At the r2SCAN+rVV10 level, Sc2GeTe4 (R-3m) shows a pressure coefficient of the highest zone-center phonon frequency of 5.31 cm⁻¹ per GPa, a Grüneisen constant of the highest-wavenumber vibration at the Brillouin zone centre of 0.70, a pressure derivative of the highest Raman-active phonon frequency of 5.31 cm⁻¹ per GPa, a minimum Grüneisen parameter of zone-center modes above 50 cm⁻¹ of 0.70, a bulk modulus K under hydrostatic loading of 33 GPa and a highest Γ-point phonon frequency without LO–TO splitting of 250 cm⁻¹. According to r2SCAN+U, LiMnPO4 (Pnma) has a pressure coefficient of the highest zone-center phonon frequency of 3.98 cm⁻¹ per GPa, a Grüneisen constant of the highest-wavenumber vibration at the Brillouin zone centre of 0.32, a pressure derivative of the highest Raman-active phonon frequency of 4.83 cm⁻¹ per GPa, a minimum Grüneisen parameter of zone-center modes above 50 cm⁻¹ of 0.22, a bulk modulus K under hydrostatic loading of 91 GPa and a highest Γ-point phonon frequency without LO–TO splitting of 1130 cm⁻¹. At the DFT-r2SCAN level, NbCuSi2 (P4/nmm) shows a pressure coefficient of the highest zone-center phonon frequency of 3.38 cm⁻¹ per GPa, a Grüneisen constant of the highest-wavenumber vibration at the Brillouin zone centre of 1.52, a pressure derivative of the highest Raman-active phonon frequency of 3.70 cm⁻¹ per GPa, a minimum Grüneisen parameter of zone-center modes above 50 cm⁻¹ of 1.10, a bulk modulus K under hydrostatic loading of 172 GPa and a highest Γ-point phonon frequency without LO–TO splitting of 382 cm⁻¹. According to r2SCAN+U, nickel orthogermanate (Fd-3m) has a pressure coefficient of the highest zone-center phonon frequency of 4.88 cm⁻¹ per GPa, a Grüneisen constant of the highest-wavenumber vibration at the Brillouin zone centre of 1.35, a pressure derivative of the highest Raman-active phonon frequency of 4.88 cm⁻¹ per GPa, a minimum Grüneisen parameter of zone-center modes above 50 cm⁻¹ of 0.14, a bulk modulus K under hydrostatic loading of 208 GPa and a highest Γ-point phonon frequency without LO–TO splitting of 755 cm⁻¹. According to r2SCAN+rVV10, AlSiTe (R-3m) has a pressure coefficient of the highest zone-center phonon frequency of 6.39 cm⁻¹ per GPa, a Grüneisen constant of the highest-wavenumber vibration at the Brillouin zone centre of 0.39, a pressure derivative of the highest Raman-active phonon frequency of 6.39 cm⁻¹ per GPa, a minimum Grüneisen parameter of zone-center modes above 50 cm⁻¹ of -0.45, a bulk modulus K under hydrostatic loading of 30 GPa and a highest Γ-point phonon frequency without LO–TO splitting of 487 cm⁻¹. According to r2SCAN+rVV10, AgCd2InSe4 (Cm) has a pressure coefficient of the highest zone-center phonon frequency of 4.97 cm⁻¹ per GPa, a Grüneisen constant of the highest-wavenumber vibration at the Brillouin zone centre of 1.10, a pressure derivative of the highest Raman-active phonon frequency of 4.97 cm⁻¹ per GPa, a minimum Grüneisen parameter of zone-center modes above 50 cm⁻¹ of 0.89, a bulk modulus K under hydrostatic loading of 49 GPa and a highest Γ-point phonon frequency without LO–TO splitting of 221 cm⁻¹. According to r2SCAN+U, tetragonal copper(II) chromite (I41/amd) has a pressure coefficient of the highest zone-center phonon frequency of 4.86 cm⁻¹ per GPa, a Grüneisen constant of the highest-wavenumber vibration at the Brillouin zone centre of 1.37, a pressure derivative of the highest Raman-active phonon frequency of 4.86 cm⁻¹ per GPa, a minimum Grüneisen parameter of zone-center modes above 50 cm⁻¹ of -0.73, a bulk modulus K under hydrostatic loading of 181 GPa and a highest Γ-point phonon frequency without LO–TO splitting of 646 cm⁻¹. At the DFT-PBEsol level, ZrGeSb (P4/nmm) shows a pressure coefficient of the highest zone-center phonon frequency of 3.75 cm⁻¹ per GPa, a Grüneisen constant of the highest-wavenumber vibration at the Brillouin zone centre of 1.83, a pressure derivative of the highest Raman-active phonon frequency of 3.58 cm⁻¹ per GPa, a minimum Grüneisen parameter of zone-center modes above 50 cm⁻¹ of 1.46, a bulk modulus K under hydrostatic loading of 109 GPa and a highest Γ-point phonon frequency without LO–TO splitting of 224 cm⁻¹. According to DFT-PBEsol, MnP-type iridium monosilicide (Pnma) has a pressure coefficient of the highest zone-center phonon frequency of 2.00 cm⁻¹ per GPa, a Grüneisen constant of the highest-wavenumber vibration at the Brillouin zone centre of 1.02, a pressure derivative of the highest Raman-active phonon frequency of 4.55 cm⁻¹ per GPa, a minimum Grüneisen parameter of zone-center modes above 50 cm⁻¹ of -0.11, a bulk modulus K under hydrostatic loading of 220 GPa and a highest Γ-point phonon frequency without LO–TO splitting of 431 cm⁻¹. At the DFT-r2SCAN level, YTaC2 (R-3m) shows a pressure coefficient of the highest zone-center phonon frequency of 3.52 cm⁻¹ per GPa, a Grüneisen constant of the highest-wavenumber vibration at the Brillouin zone centre of 1.13, a pressure derivative of the highest Raman-active phonon frequency of 3.52 cm⁻¹ per GPa, a minimum Grüneisen parameter of zone-center modes above 50 cm⁻¹ of 1.13, a bulk modulus K under hydrostatic loading of 220 GPa and a highest Γ-point phonon frequency without LO–TO splitting of 688 cm⁻¹. According to DFT-r2SCAN, RbBiO2 (C2/c) has a pressure coefficient of the highest zone-center phonon frequency of -2.69 cm⁻¹ per GPa, a Grüneisen constant of the highest-wavenumber vibration at the Brillouin zone centre of -0.11, a pressure derivative of the highest Raman-active phonon frequency of -1.83 cm⁻¹ per GPa, a minimum Grüneisen parameter of zone-center modes above 50 cm⁻¹ of -0.16, a bulk modulus K under hydrostatic loading of 22 GPa and a highest Γ-point phonon frequency without LO–TO splitting of 554 cm⁻¹. According to DFT-PBEsol, ZrCo2Si2 (I4/mmm) has a pressure coefficient of the highest zone-center phonon frequency of 5.00 cm⁻¹ per GPa, a Grüneisen constant of the highest-wavenumber vibration at the Brillouin zone centre of 1.94, a pressure derivative of the highest Raman-active phonon frequency of 5.00 cm⁻¹ per GPa, a minimum Grüneisen parameter of zone-center modes above 50 cm⁻¹ of 1.21, a bulk modulus K under hydrostatic loading of 200 GPa and a highest Γ-point phonon frequency without LO–TO splitting of 514 cm⁻¹. According to r2SCAN+rVV10, chalcopyrite BeSiAs2 (I-42d) has a pressure coefficient of the highest zone-center phonon frequency of 8.88 cm⁻¹ per GPa, a Grüneisen constant of the highest-wavenumber vibration at the Brillouin zone centre of 1.36, a pressure derivative of the highest Raman-active phonon frequency of 8.88 cm⁻¹ per GPa, a minimum Grüneisen parameter of zone-center modes above 50 cm⁻¹ of -0.62, a bulk modulus K under hydrostatic loading of 86 GPa and a highest Γ-point phonon frequency without LO–TO splitting of 560 cm⁻¹.